First-principles data

| compound | space group | system | theory | electron affinity [eV] |
|---|---|---|---|---|
| Cs2AgCl7 | I4/mmm | (010) face, 11.3 Å film | PBEsol | 6.0 |